Computed values

Crystal  Symmetry  Theory  Result
Ag2O12Te4W  C2/c  DFT-r2SCAN  conduction-band effective mass normal to the (001) plane 2.4 m_0; b-axis electron effective mass 3.2 m_0; m_e*[100] 6.6 m_0
AgC2FeO6  R-3  r2SCAN+U  O 2p electron count per atom (filled states) 4.8; normalized first moment of the occupied O 2p projected density of states about the VBM -4.44 eV